First-principles data

MoNiP₈ (P3̄1c, No. 163) | r²SCAN | centre of the filled Mo d states: -2.84 eV